Computed values

| Compound | System | Theory | Remark | Result |
|---|---|---|---|---|
| α-cristobalite SiO2(101) with 4.9 single silanols per nm² | Sb atom (in C6H19N3Sb; bonded to 3 N, and to O of the surface) of reacted Sb(NMe2)3 (turned into C6H19N3Sb (with H from the slab, on O)), coverage 0.61 per nm² | PBEsol ΔSCF on r2SCAN+rVV10 geometries | its lab check passed, but had no case like this; its calibration, in a metal, may not carry over; other products may be lower; less sure, as electrons probably drifted into a level that the hole pulls down | core-level Sb 3d5/2 binding energy (from the vacuum level of the adsorbate-free surface, calibrated to one measured line) 535.18 eV |
| gaseous trimethylantimony (SbMe3) | Sb atom (bonded to 3 C), isolated-molecule calculation | HSE06 ΔSCF on r2SCAN+rVV10 geometries | its lab check passed, but lacked some of these elements; its calibration, in a metal, may not carry over | core-level Sb 3d5/2 binding energy (from the vacuum level, calibrated to one measured line) 534.38 eV |